Calculations on S substituting for O in delafossite AgAlO2 (R-3m) (1 in 26) with hybrid DFT (HSE06) (remark: doubtful: it includes the strain energy of another functional's geometry) yield a substitution energy of 3.74 eV.
With TM, we obtain for Re substituting for Ta in L12 TaCo3 (Pm-3m) (1 in 8) a substitution energy of 1.00 eV.
With hybrid DFT (HSE06), we obtain for the point defect Zn_Pt in cubic Rh7Pt (Fm-3m, no. 225) (1 in 4) a substitution energy of -0.57 eV.
With SG4, we obtain for the point defect Zn_Al in cubic IrCuAl2 (Fm-3m, no. 225) (1 in 16) a substitution energy of 0.73 eV.
Calculations on the point defect Ga_Cd in chalcopyrite cadmium tin diarsenide (1 in 8) with MACE-MPA-0 (machine-learned potential) yield a substitution energy of 0.03 eV.
With hybrid DFT (HSE06), we obtain for the point defect Al_In (site 2 of 2) in orthorhombic InGaSb2 (Pmn21, no. 31) (1 in 8) a substitution energy of -0.09 eV.
Calculations on the point defect Mn_Fe (site 1 of 2) in triclinic iron trichloride (P1, no. 1) (1 in 8) with r2SCAN+D3(BJ) (remark: doubtful: it includes the strain energy of another functional's geometry) yield a substitution energy of -0.63 eV.
With DFT-PBEsol, we obtain for Au substituting for Ru in hcp Ru (P63/mmc) (1 in 36) a substitution energy of 1.11 eV.
With MACE-MPA-0 (machine-learned potential), we obtain for the point defect Cs_Ba in tetragonal Ba2SrAu (P4/mmm, no. 123) (1 in 16) a substitution energy of 0.80 eV.
Calculations on the point defect N_Se (next to 1 Ta and 2 W) in orthorhombic Ta2NbWSe8 (Pmm2, no. 25) (1 in 16) with rVV10 yield a substitution energy of 0.82 eV.
Calculations on the point defect Sn_Sb (site 1 of 3) in orthorhombic Ca2TiPd3Sb4 (C222, no. 21) (1 in 12) with PET-OMat-S (machine-learned potential) yield a substitution energy of -0.12 eV.
With hybrid DFT (HSE06), we obtain for the point defect W_Ti in hexagonal Ti3Se4 (P63/m, no. 176) (1 in 12) (remark: doubtful: it includes the strain energy of another functional's geometry) a substitution energy of 2.69 eV.